First-principles data

Task: estimate the HSE result for BiPTe (Pnma, no. 62) (remark: doubtful: it includes the strain energy of another functional's geometry).
Answer: ΔE_f 0.09 eV per atom